According to r2SCAN+rVV10, the point defect Cl_Se (6-fold site) in monoclinic Sb₄Se₃Te₃ (C2/m, No. 12) (8.33% Cl) has a computed HOMO-LUMO energy gap ΔE_HL of 0.000 eV.
According to LDA, the point defect Hᵢ× in monoclinic SiGe (C2/m, No. 12) (36-atom cell) has a computed HOMO-LUMO energy gap ΔE_HL of 0.000 eV.
At the PBEsol level, the point defect Ge_Ga in orthorhombic GaAlAsSb (Pmm2, No. 25) (1 in 8) shows a computed HOMO-LUMO energy gap ΔE_HL of 0.000 eV.
According to PBE, the point defect Znᵢ× in hexagonal Ni₃Zn₂O₈ (P6₃mc, No. 186) (26-atom cell) has a computed HOMO-LUMO energy gap ΔE_HL of 0.000 eV.
According to PBEsol, trigonal PbSb₄Te₇ (P-3m1, No. 164) has a computed HOMO-LUMO energy gap ΔE_HL of 0.057 eV.
At the PBEsol level, the point defect O_N (next to 3 Sc and 3 Y) in monoclinic Y₃Sc₄N₇ (C2/m, No. 12) (7.14% O) shows a computed HOMO-LUMO energy gap ΔE_HL of 0.000 eV.
According to PBEsol, the point defect P_Si (site 4 of 6) in monoclinic GeSi₃ (Cm, No. 8) (16.7% P) has a computed HOMO-LUMO energy gap ΔE_HL of 0.000 eV.
At the r2SCAN level, the point defect P_S in trigonal Sn₃S₂Se₄ (P-3m1, No. 164) (12.5% P) shows a computed HOMO-LUMO energy gap ΔE_HL of 0.000 eV.